Calculations on TaPt2S3Te2Se in Cm with mBEEF (remark: doubtful: it includes the strain energy of another functional's geometry) yield a TaPt2S3Se3–TaPt2S3Te3 mixing energy (Cm endmembers as reference) of -14.06 meV per atom.